Simulation summary

[rev-vdW-DF2] CH₃NH₂ on (010)-oriented NiSi with a mixed Ni/Si terminating layer (crystal axes chosen so that b < a < c): nearest-neighbour N_ads–Si_surf distance = 1.96 angstrom, d(C–H) in the adsorbate = 1.10 angstrom, d(C–N) in the adsorbate = 1.49 angstrom, largest N-H bond length inside the adsorbate = 1.04 angstrom